Calculated properties

TaON (space group I41md)
functional: r2SCAN, of the electrons alone, at long wavelengths
real part of the refractive index: 2.586
birefringence Δn: 0.057

Ba(N3)2 (barium diazide) (space group P21/m)
functional: r2SCAN, of the electrons alone, at long wavelengths
real part of the refractive index: 1.712
birefringence Δn: 0.311

Hf2N2Se (space group Immm)
functional: r2SCAN, of the electrons alone
real part of the refractive index: 2.737
birefringence Δn: 0.459

ScYK2O4 (space group C2/m)
functional: r2SCAN, of the electrons alone, at long wavelengths
real part of the refractive index: 1.865
birefringence Δn: 0.153

HfSrCs2O4 (space group Pc)
functional: r2SCAN, of the electrons alone, at long wavelengths
real part of the refractive index: 1.703
birefringence Δn: 0.008

cubic caesium perchlorate
functional: r2SCAN, of the electrons alone, at long wavelengths
real part of the refractive index: 1.452
birefringence Δn: 0.000
measured: CsClO4 (Pnma): refractive index 1.479 (at 589 nm)

Ti3Nd4O12 (space group R-3)
functional: r2SCAN, of the electrons alone, at long wavelengths
real part of the refractive index: 2.334
birefringence Δn: 0.162

Na2W4O13 (sodium tetratungstate) (space group C2)
functional: r2SCAN, of the electrons alone, at long wavelengths
real part of the refractive index: 2.009
birefringence Δn: 0.350

Ca4Ti3GeO12 (space group P21/c)
functional: r2SCAN, of the electrons alone, at long wavelengths
real part of the refractive index: 2.274
birefringence Δn: 0.015

AlVO4 (aluminium orthovanadate) (space group Fd-3m)
functional: r2SCAN, of the electrons alone, at long wavelengths
real part of the refractive index: 2.006
birefringence Δn: 0.000

AlYF6 (space group R-3)
functional: r2SCAN, of the electrons alone, at long wavelengths
real part of the refractive index: 1.398
birefringence Δn: 0.003

Li6MgBr6Cl2 (space group Imm2)
functional: r2SCAN, of the electrons alone, at long wavelengths
real part of the refractive index: 1.750
birefringence Δn: 0.004